r2SCAN predicts that Pd2Si in P-62m (Fe2P-type crystal, [0001] tensile test, cell otherwise free to relax) (remark: not checked against measurements; in r2SCAN an instability sets in before the peak) has an engineering tensile strain at peak stress of 42.5 %.
PBEsol gives TaAl3 in I4/mmm (D0₂₂-type, tensile strain along [100] with all other stress components relaxed) (remark: not checked against measurements; in r2SCAN an instability sets in before the peak) an engineering tensile strain at peak stress of 13.8 %.